DFT results

1. tantalum(IV) carbide (Fm-3m), one P atom captured by the Ta monovacancy: RPBE on rescaled r2SCAN geometries (remark: not checked against measurements; the small cell strains the interstitial, raising its energy) common logarithm of the vacancy content per matrix atom that puts half of the P in P–vacancy complexes at 100 °C -79.1, common logarithm of the vacancy content per matrix atom that puts half of the P in P–vacancy complexes at 400 °C -44.0, common logarithm of the vacancy content per matrix atom that puts half of the P in P–vacancy complexes at 800 °C -27.7
2. AlCTi2 (P6_3/mmc), one P atom captured by the Ti monovacancy: r2SCAN (remark: not checked against measurements; the lone vacancy reconstructs, with one Al atom moved from its own site to a site of Ti) common logarithm of the vacancy content per matrix atom that puts half of the P in P–vacancy complexes at 100 °C -39.4, common logarithm of the vacancy content per matrix atom that puts half of the P in P–vacancy complexes at 400 °C -22.3, common logarithm of the vacancy content per matrix atom that puts half of the P in P–vacancy complexes at 800 °C -14.5